DD-r²SCANH with spin-orbit coupling gives CsXeF5 [Pnma] an excess of the smallest direct bandgap over the fundamental bandgap at the DD-r2SCANH level of 0.10 eV.
DD-r²SCANH with spin-orbit coupling predicts that monoclinic GaAlO3 has an excess of the smallest direct bandgap over the fundamental bandgap at the DD-r2SCANH level of 0.05 eV.
DD-r²SCANH with spin-orbit coupling predicts that delafossite CuTaN2 [R-3m] has an excess of the smallest direct bandgap over the fundamental bandgap at the DD-r2SCANH level of 0.26 eV.
DD-r²SCANH with spin-orbit coupling predicts that Li5AsO5 [C2/m] has an excess of the smallest direct bandgap over the fundamental bandgap at the DD-r2SCANH level of 0.32 eV.
DD-r²SCANH with spin-orbit coupling gives Cs2RbGaOS2 [P21/c] an excess of the smallest direct bandgap over the fundamental bandgap at the DD-r2SCANH level of 0.08 eV.
DD-r²SCANH with spin-orbit coupling gives K5Re(CN)6 [C2/m] an excess of the smallest direct bandgap over the fundamental bandgap at the DD-r2SCANH level of 0.06 eV.
DD-r²SCANH with spin-orbit coupling gives LiAg2SbSeS3 [Pc] an excess of the smallest direct bandgap over the fundamental bandgap at the DD-r2SCANH level of 0.00 eV.
DD-r²SCANH with spin-orbit coupling gives BiNbO4 [C2/c] an excess of the smallest direct bandgap over the fundamental bandgap at the DD-r2SCANH level of 0.08 eV.
DD-r²SCANH gives AlSi2P [R3m] an excess of the smallest direct bandgap over the fundamental bandgap at the DD-r2SCANH level of 0.87 eV.
DD-r²SCANH with spin-orbit coupling predicts that AlSb [F-43m] has an excess of the smallest direct bandgap over the fundamental bandgap at the DD-r2SCANH level of 0.65 eV.
DD-r²SCANH with spin-orbit coupling gives NaCuAl2Te4 [I-42m] an excess of the smallest direct bandgap over the fundamental bandgap at the DD-r2SCANH level of 0.00 eV.
DD-r²SCANH with spin-orbit coupling predicts that Tl2GaAlTe4 [I-42m] has an excess of the smallest direct bandgap over the fundamental bandgap at the DD-r2SCANH level of 0.01 eV.
DD-r²SCANH with spin-orbit coupling gives LiZnP [F-43m] an excess of the smallest direct bandgap over the fundamental bandgap at the DD-r2SCANH level of 0.69 eV.
DD-r²SCANH with spin-orbit coupling predicts that Tl2Mg3Te4 [Ibam] has an excess of the smallest direct bandgap over the fundamental bandgap at the DD-r2SCANH level of 0.08 eV.
DD-r²SCANH with spin-orbit coupling gives KNaCu6S4 [R-3m] an excess of the smallest direct bandgap over the fundamental bandgap at the DD-r2SCANH level of 0.00 eV.
DD-r²SCANH with spin-orbit coupling gives InSnTaO6 [P42nm] an excess of the smallest direct bandgap over the fundamental bandgap at the DD-r2SCANH level of 0.00 eV.